Q: What does LAK on r²SCAN geometries give for an O atom (bonded to 2 In, 1 Ga and 1 Zn; 3.50 Å from the defect) at an O vacancy (charge +2; the missing O was bonded to 2 In, 1 Ga and 1 Zn; nearest metals Ga at 2.1 Å, In at 2.3 Å, Zn at 2.5 Å, In at 2.7 Å and Ga at 3.6 Å) in non-crystalline In–Ga–Zn oxide with [In]:[Ga]:[Zn] = 1:3:2 (remark: such values missed their lab check; a learned potential made the glass; includes a lasting rearrangement of the glass)?
A: The quadrupole coupling C_Q of ¹⁷O is -1.37 MHz.

Task: estimate the r2SCAN result for decohesion between adjacent (110) planes in gallium(III) arsenide (F-43m) (interlayer spacing 2.00 Å at the cut, mixed Ga/As termination on both faces).
Answer: traction (at a rigid opening of 1.05 Å) 13.8 GPa, traction (at a rigid opening of 1.4 Å) 9.77 GPa, traction (at a rigid opening of 1.9 Å) 5.02 GPa, traction (at a rigid opening of 2.6 Å) 1.82 GPa and traction (at a rigid opening of 3.6 Å) 0.37 GPa

Q: What does r2SCAN give for an O atom (bonded to 2 In and 1 Ga; 3.84 Å from the defect) at an O vacancy holding one H (charge +1; as H on metal; the missing O was bonded to 2 In and 2 Zn; nearest metals In at 1.9 Å, In at 2.4 Å, Zn at 2.8 Å, Zn at 2.8 Å and Zn at 3.0 Å) in amorphous InGaZnO4 (cooled at 270 K/ps) (remark: not checked against measurements; a learned potential made the glass; without the cell's charged background, about 0.2 eV higher per unit of positive charge; with the core hole its sign may differ)?
A: The initial-state O 1s binding-energy shift (relative to its element's mean in the defect-free film) is 0.22 eV and the initial-state O 1s binding-energy shift (relative to the same atom without the defect) is 0.01 eV.

Q: What does r2SCAN give for a nearest-neighbor V_C–Si_C pair in cubic diamond (carbon) (in the q = -2 charge state) (remark: such values missed their lab check)?
A: The initial-state C 1s binding-energy shift from the perfect crystal (mean over 6 atoms 2.0 Å from the defect's centre) is -3.38 eV and the initial-state C 1s binding-energy shift from the perfect crystal (mean over 10 atoms 2.7 Å from the defect's centre) is -1.79 eV.

Task: estimate the PBEsol + Boltzmann transport with a constant mean free path result for Al3LaPd2 (P6/mmm) (r²SCAN geometry) (remark: the same calculation in r2SCAN missed its lab check).
Answer: ordinary weak-field Hall coefficient at 295 K (negative if electron-like) (field along a) 0.287 ×10⁻¹⁰ m³/C, ordinary weak-field Hall coefficient at 295 K (negative if electron-like) (field along c) 1.45 ×10⁻¹⁰ m³/C and ordinary weak-field Hall coefficient at 295 K (negative if electron-like) (averaged over directions) 0.673 ×10⁻¹⁰ m³/C

Task: estimate the r²SCAN on HSE06 geometries result for a nearest-neighbor Mg_Si–B_Si pair in low quartz (silicon dioxide) (charge -2, spin 1/2, about C1 symmetry, nucleus: O with 1 B at 1.46 Å and 1 Si at 1.59 Å, 2.31 Å from the atom with the most spin).
Answer: quadrupole coupling eQVzz/h of ¹⁷O -5.50 MHz and net spin on the atom (in its Voronoi cell) 0.065 electrons

Task: estimate the B3LYP-D4/C-PCM result for the first intermediate in the aqueous cleavage of the Si-Ge bond of Si(OH)3-GeH3 (a cluster model of SiGe) by water (3 further explicit waters, in pure water, associative path; at this point: adduct).
Answer: Si-Ge distance (bond to the leaving group) 2.395 Å

Q: What does RPBE-D3//r²SCAN+rVV10 give for SiPh(OMe)3 adsorbed on amorphous HfO2 with 6.7 OH per nm² (molecular adsorption, coverage 0.42 nm⁻²) (remark: not checked against measurements; one small patch, and a learned potential made the glass)?
A: The adsorption energy (negative if bound) is -1.33 eV.